tetragonal (P42/nmc) ZrO2 with Ti on 6.25% of the cation sites, clamped to the polar phase's (111) plane at -2% biaxial strain, in its own lowest orientation, one quasi-random Zr30Ti2O64 cell / r²SCAN+rVV10 / mean Bader net atomic charge on titanium 2.33 e / mean Bader net atomic charge on zirconium 2.69 e / mean Bader net atomic charge on oxygen -1.34 e